PbCdSeTe (#129), at a pressure of 4 GPa
functional: PBEsol+D3(BJ)
real refractive index (193 nm): 1.243
193 nm extinction coefficient: 1.738

Ca2Au10AlGa (P-4m2)
functional: DFT (PBEsol)
remark: doubtful
real refractive index (193 nm): 1.418

IrRuO3 (Pm-3m)
functional: r2SCAN meta-GGA
real refractive index (193 nm): 1.847

Pd3Au3In2 (Pmmm), -1.5% uniaxial strain along [001]
functional: DFT (PBEsol)
remark: doubtful: two programs disagree under PBEsol
real refractive index (193 nm): 1.527

Au2Ni (#139)
functional: r2SCAN meta-GGA
remark: doubtful: two programs disagree under PBEsol
real refractive index (193 nm): 1.488

Au6Al (R-3)
functional: DFT (PBEsol)
remark: doubtful: two programs disagree under PBEsol
real refractive index (193 nm): 1.502

SnZnMgO4 (#8)
functional: r2SCAN meta-GGA
remark: doubtful: two programs disagree under PBEsol
real refractive index (193 nm): 2.004

LiAlS2 (R3m)
functional: DFT (PBEsol)
real refractive index (193 nm): 2.594
193 nm extinction coefficient: 2.060
static refractive index n(0) averaged over directions: 2.307
linear birefringence (e-ray index minus o-ray index): -0.279

CsClF6 (#148)
functional: DFT (PBEsol)
remark: doubtful: two programs disagree under PBEsol
real refractive index (193 nm): 3.120
193 nm extinction coefficient: 0.371

Ga3ZnPt4Y2 (#115)
functional: r2SCAN meta-GGA
remark: doubtful: two programs disagree under PBEsol
real refractive index (193 nm): 1.460

Nb2Cu3 (P4/nmm)
functional: DFT (PBEsol)
real refractive index (193 nm): 1.229
193 nm extinction coefficient: 2.284

NiPt3Si8 (Pm-3m), -1.2% biaxial strain in the (110) plane
functional: DFT (PBEsol)
remark: doubtful: two programs disagree under PBEsol
real refractive index (193 nm): 1.927